{"compound": "α-alumina", "space_group": "R-3c, #167", "system": "missing Al atom, charge +1, spin 1, about C1 symmetry, nucleus: Al with 6 O at 1.84 to 2.01 Å, 1.87 Å from the atom with the most spin, mean of 2 alike", "method": "PBEsol on HSE06 geometries", "remark": "the state is in doubt; the isotropic part lacks core polarization", "isotropic ²⁷Al hyperfine coupling a [MHz]": -8.11, "axial ²⁷Al hyperfine coupling b (A∥ = a + 2b) [MHz]": 0.47}
{"compound": "w-aluminum nitride", "system": "O interstitial, charge -1, spin 1/2, about Cs symmetry, nucleus: Al with 4 N at 1.77 to 1.91 Å, 1.77 Å from the atom with the most spin", "method": "r²SCAN on HSE06 geometries", "remark": "this charge is never the stable one; the isotropic part lacks core polarization", "isotropic ²⁷Al hyperfine coupling a [MHz]": -28.2, "axial ²⁷Al hyperfine coupling b (A∥ = a + 2b) [MHz]": 1.86}